Formula  Symmetry  Case  Functional  Remark  Result
Lu1 O1 P1 Zn1  R-3m, No. 166  -  MACE-MPA-0 (machine-learned potential)  -  K_0 110 GPa
Ca1 Sb4 Sr1  P-1, No. 2  (001) biaxial strain, ε = -0.5%  r2SCAN+rVV10  -  mean atomic volume 30.2 Å3/atom
Cu1 Zn5  R32, No. 155  -  HSE06  -  calculated VBM–CBM gap 0.00 eV
manganese aluminum boride MAB phase  -  ε_[100] = -1%, uniaxial  r2SCAN  without LO-TO splitting  top zone-centre optical mode 929 1/cm
rock-salt YN  Fm-3m  +3% uniaxial strain along [001], other dimensions held  PBEsol  -  strain energy 12.08 meV atom⁻¹; σ_uniaxial (tensile > 0) 8.724 GPa
Al2 Mo3 Ti3  Pmm2, No. 25  in the W3Mo3Al2 lattice  r2SCAN+D3(BJ)+SOC  -  DOS near E_F (about ±0.2 eV) 1.210 states/eV per atom
C1 Ru2 Y1 Zn2  P4/mmm, No. 123  -  optPBE-vdW  -  DOS near E_F (about ±0.2 eV) 0.501 states/eV per atom
Bi1 Ge1 Te3  R-3, No. 148  ε_[1-100] = +4.5%, uniaxial  DD-r2SCANH  -  calculated minimum direct energy gap 0.686 eV
Co4 Nb3 Zn1  R-3m, No. 166  in the Cr3Co4Zn lattice  LDA  -  DOS near E_F (about ±0.2 eV) 0.958 states/eV per atom
Nb1 Pt1  P2/m, No. 10  in the NbCu lattice  PET-OMat-S (machine-learned potential)  without LO-TO splitting  top zone-centre optical mode 270 1/cm
Be1 Mg2 O3  Imm2, No. 44  -  r2SCAN  -  static relative permittivity 8.7
CNH6F  R3m, No. 160  -  r2SCAN+D3(BJ)+SOC  -  calculated minimum direct energy gap 7.156 eV
Mo1 Nb1 P3 V1  R3, No. 146  -  r2SCAN  -  DOS near E_F (about ±0.4 eV) 0.462 states/eV per atom
K1 Mg2 Rb1 Sb2  P4mm, No. 99  -  PET-OMat-S (machine-learned potential)  -  elastic tensor component C44 10.05 GPa; Poisson's ratio (Hill) 0.235; aggregate compressional wave velocity V_P 3.320 km/s; transverse acoustic velocity v_T in polycrystalline form 1.955 km/s; Debye temperature from elastic wave velocities 199.4 K
Ga2Al4N5P  P3m1  +1.5% biaxial strain in the (11-20) plane  HSE06  -  calculated VBM–CBM gap 0.00 eV
As1 Ca1 Rh1  P-6m2, No. 187  -  PBEsol  -  K_0 84 GPa